r²SCAN run on CuF6Pt (#148), uniaxial strain ε = -1% along [0001] (remark: without LO-TO splitting) finished: highest zone-center phonon frequency = 574 cm⁻¹
GGA-PBEsol run on IrNiRu (#107) (remark: without LO-TO splitting) finished: highest zone-center phonon frequency = 259 cm⁻¹